Computed values

Formula  Space group  System  Functional  Remark  Electron effective mass [electron masses]
MgCdGe2P4  I-4  -  GLLB-SC  -  0.25
ordered Al0.75Ga0.25P0.25As0.5Sb0.25  Cm  -  DFT-PBE  -  0.11
calcium aluminum tin oxide (CaAl2SnO6)  R-3  -  DFT-PBEsol  -  0.43
WSSe  P-3m1  sheet, 2 layers  PBE+D3(BJ)  -  0.56
scandium indium aluminum nitride (Sc2In3AlN6)  P2/m  -  DFT-PBEsol  -  0.15
HfPtSSe3  Cm  -  DFT-PBEsol  doubtful: the gap is so narrow that the bands may be inverted  0.47
CaCd3C4O12  P-1  -  DFT-r2SCAN  -  0.69
lutetium gallium oxide (LuGaO3)  C2/m  -  DFT-r2SCAN  -  0.36
ordered Sc0.5Al0.5BN2  P3m1  -  DFT-r2SCAN  -  1.20
Pb6SeS2Te3  Cm  -  DFT (LDA)  doubtful  0.16
ordered Na0.5Li0.5H2N  Fdd2  -  DFT-r2SCAN  -  0.48
ordered Cs0.5Rb0.5MgCl3  P-6m2  -  DFT (LDA)  -  0.37